First-principles data

At the r2SCAN + T-matrix and Boltzmann transport level, Er_{Ga} in zinc-blende GaSb (space group No. 216) (neutral, off-site Er, vacancy–interstitial-like, defect concentration 1×10²⁰ cm⁻³) (remark: this method missed its lab check) shows a lattice thermal conductivity at room temperature with a boundary scattering length of 20 nm of 2.75 W/m-K, a lattice thermal conductivity at room temperature with a boundary scattering length of 100 nm of 4.39 W/m-K and a lattice thermal conductivity at room temperature with a boundary scattering length of 1000 nm of 6.75 W/m-K.
According to PBEsol (partly with r2SCAN force constants) + T-matrix and Boltzmann transport, Ni_{Al} in wurtzite AlN (q = -1, 2 unpaired e⁻, directional avg., excl. free-carrier scattering) (remark: the same calculation in r2SCAN missed its lab check on dopants that give free carriers; the defect's scattering is probably a little low; leaves out scattering by the defect's spin or reorientation; from a small supercell, whose images affect the defect strongly; sensitive to a small gap between the defect's levels) has a lattice contribution to the thermal conductivity at room temperature with 1 × 10¹⁷ defects per cm³ of 311 W/m-K, a 300 K lattice thermal conductivity at a defect density of 1E18 cm-3 of 300 W/m-K, a lattice thermal conductivity κl (300 K, 1e19 defects/cm³) of 242 W/m-K, a κL at room temperature with 1 × 10²⁰ defects/cm³ of 121 W/m-K and a 300 K lattice thermal conductivity at a defect density of 1E21 cm-3 of 38.4 W/m-K.
At the r2SCAN + T-matrix and Boltzmann transport level, Sc on Al's site in alpha-Al2O3 (space group R-3c) (charge -1, 1 unpaired electron, no free-carrier scattering, 1e20 defects/cm³, averaged over directions) (remark: this method missed its lab check on dopants that give free carriers; the defect's scattering is probably a little low; leaves out scattering by the defect's spin or reorientation) shows a lattice thermal conductivity at room temperature with a boundary scattering length of 20 nm of 11.5 W/m-K, a lattice thermal conductivity at room temperature with a boundary scattering length of 100 nm of 18.7 W/m-K and a lattice thermal conductivity at room temperature with a boundary scattering length of 1000 nm of 27.8 W/m-K.
At the r2SCAN + T-matrix and Boltzmann transport level, Au_{Ga} in wurtzite GaN (space group No. 186) (direction-averaged, defect charge -2, carrier-phonon scattering not included) (remark: this method missed its lab check on dopants that give free carriers; the defect's scattering is probably a little low) shows a lattice contribution to the thermal conductivity at room temperature with 1 × 10¹⁷ defects per cm³ of 238 W/m-K, a 300 K lattice thermal conductivity at a defect density of 1E18 cm-3 of 223 W/m-K, a lattice thermal conductivity κl (300 K, 1e19 defects/cm³) of 169 W/m-K, a κL at room temperature with 1 × 10²⁰ defects/cm³ of 70.4 W/m-K and a 300 K lattice thermal conductivity at a defect density of 1E21 cm-3 of 19.7 W/m-K.
At the PBEsol (partly with r2SCAN force constants) + T-matrix and Boltzmann transport level, La_{C} in 4H-SiC (space group No. 186) (4H host, La at a hexagonal C site (off-site relaxed), charge +2, 1 unpaired electron, without free-carrier scattering, averaged over all directions) (remark: the same calculation in r2SCAN missed its lab check on dopants that give free carriers; the defect's scattering is probably a little low; leaves out scattering by the defect's spin or reorientation; from a small supercell, whose images affect the defect strongly; sensitive to a small gap between the defect's levels) shows a lattice contribution to the thermal conductivity at room temperature with 1 × 10¹⁷ defects per cm³ of 419 W/m-K, a 300 K lattice thermal conductivity at a defect density of 1E18 cm-3 of 383 W/m-K, a lattice thermal conductivity κl (300 K, 1e19 defects/cm³) of 257 W/m-K and a κL at room temperature with 1 × 10²⁰ defects/cm³ of 96.1 W/m-K.
At the PBEsol (partly with r2SCAN force constants) + T-matrix and Boltzmann transport level, Mo on In's site in wurtzite InN (space group P63mc) (charge +3, no free-carrier scattering, averaged over directions) (remark: the same calculation in r2SCAN missed its lab check on dopants that give free carriers; the defect's scattering is probably a little low; the change in the bonds probably reaches beyond the atoms calculated; from a small supercell, whose images affect the defect strongly; the host's gap nearly or wholly closes in this functional) shows a lattice contribution to the thermal conductivity at room temperature with 1 × 10¹⁷ defects per cm³ of 112 W/m-K, a 300 K lattice thermal conductivity at a defect density of 1E18 cm-3 of 109 W/m-K, a lattice thermal conductivity κl (300 K, 1e19 defects/cm³) of 91.6 W/m-K, a κL at room temperature with 1 × 10²⁰ defects/cm³ of 50.3 W/m-K and a 300 K lattice thermal conductivity at a defect density of 1E21 cm-3 of 19.3 W/m-K.
At the PBEsol (partly with r2SCAN force constants) + T-matrix and Boltzmann transport level, Ba_{Ga} in beta-Ga2O3 (space group No. 12) (Ga lattice site with tetrahedral coordination, defect charge -1, mean over crystal directions, ignoring scattering by mobile carriers) (remark: the same calculation in r2SCAN missed its lab check on dopants that give free carriers; the defect's scattering is probably a little low) shows a lattice contribution to the thermal conductivity at room temperature with 1 × 10¹⁷ defects per cm³ of 16.9 W/m-K, a 300 K lattice thermal conductivity at a defect density of 1E18 cm-3 of 16.7 W/m-K, a lattice thermal conductivity κl (300 K, 1e19 defects/cm³) of 15.2 W/m-K, a κL at room temperature with 1 × 10²⁰ defects/cm³ of 10.1 W/m-K and a 300 K lattice thermal conductivity at a defect density of 1E21 cm-3 of 4.29 W/m-K.
According to PBEsol (partly with r2SCAN force constants) + T-matrix and Boltzmann transport, Fe_{i} in monoclinic HfO2 (q = +2, S = 2/2, n_def = 1×10²⁰ cm⁻³, without phonon–carrier scattering, orientational average) (remark: the same calculation in r2SCAN missed its lab check on dopants that give free carriers; the defect's scattering is probably a little low; leaves out scattering by the defect's spin or reorientation; the host's anharmonic force constants fit less well than usual; sensitive to a small gap between the defect's levels) has a lattice thermal conductivity at room temperature with a boundary scattering length of 20 nm of 4.62 W/m-K, a lattice thermal conductivity at room temperature with a boundary scattering length of 100 nm of 6.97 W/m-K and a lattice thermal conductivity at room temperature with a boundary scattering length of 1000 nm of 9.65 W/m-K.
At the HSE06 (partly with r2SCAN force constants) + T-matrix and Boltzmann transport level, interstitial W in BN (space group F-43m) (neutral) (remark: the same calculation in r2SCAN missed its lab check; rough, as it's largely extrapolated to long waves; from a small supercell, whose images affect the defect strongly) shows a 300 K lattice thermal conductivity at a defect density of 1E21 cm-3 of 37.6 W/m-K.
At the PBEsol (partly with r2SCAN force constants) + T-matrix and Boltzmann transport level, Al on Sn's site in rutile SnO2 (space group P42/mnm) (neutral, 1 unpaired electron, 1e20 defects/cm³, averaged over directions) (remark: the same calculation in r2SCAN missed its lab check; leaves out scattering by the defect's spin or reorientation; sensitive to a small gap between the defect's levels) shows a lattice thermal conductivity at room temperature with a boundary scattering length of 20 nm of 8.69 W/m-K, a lattice thermal conductivity at room temperature with a boundary scattering length of 100 nm of 14.6 W/m-K and a lattice thermal conductivity at room temperature with a boundary scattering length of 1000 nm of 21.5 W/m-K.
According to r2SCAN + T-matrix and Boltzmann transport, Mo_{Si} in c-Si (defect charge -1, spin moment 1 μB, 1×10²⁰ defects per cm³, phonon-electron scattering not included) (remark: this method missed its lab check on dopants that give free carriers; leaves out scattering by the defect's spin or reorientation; sensitive to a small gap between the defect's levels) has a lattice thermal conductivity κL at room temperature in the mass-only approximation for defect scattering of 87.1 W/m-K and a lattice thermal conductivity κL at room temperature including only the force-constant perturbation of the defect of 102 W/m-K.
At the PBEsol (partly with r2SCAN force constants) + T-matrix and Boltzmann transport level, Cl_{Sb} in cubic AlSb (neutral, off-site Cl, vacancy–interstitial-like, defect concentration 1×10²⁰ cm⁻³) (remark: the same calculation in r2SCAN missed its lab check; rough, as a distortion around the defect is nearly unstable) shows a lattice thermal conductivity κL at room temperature in the mass-only approximation for defect scattering of 28.3 W/m-K and a lattice thermal conductivity κL at room temperature including only the force-constant perturbation of the defect of 11.6 W/m-K.